First-principles data

Formula  Space group  Case  Method  Result
KGdTe₂  No. 166  +1.5% uniaxial strain parallel to [11̄00]  TM  net spin moment 1.75 μB per atom
RaAgSF  No. 129  -  PET-MAD-S 1.6 (machine-learned potential)  C44 21.22 GPa; ν (Hill average) 0.336; v_L (polycrystal) 3.269 km/s; transverse acoustic velocity v_T in polycrystalline form 1.623 km/s; elastic-constant Debye temperature T_D 190.5 K
Au₅Mn₂Sb  No. 139  -  PBEsol  mean density of states in a window of roughly ±0.2 eV centred on E_F 0.506 states/eV per atom; max. atomic spin moment m_s 3.870 μ_B
Ga₄S₄TeSe  No. 8  -  HSE06+D3  average distance from the Ga site to its first coordination shell 2.382 angstrom
iron digermanide  No. 12  -  PET-OMat-S (machine-learned potential)  heat of formation -0.09 eV/atom
KInS₂  No. 33  ε_biax = +2% in the (100) plane, all other strains zero  revPBE0  computed band gap E_g 3.78 eV
ordered BaSi₀.₂₅Ge₀.₇₅  No. 8  -0.8% uniaxial strain parallel to [010]  PBEsol  average volume per atom 31.0 Å3/atom
RuCuCo  No. 25  -  r2SCAN  heat of formation 0.21 eV/atom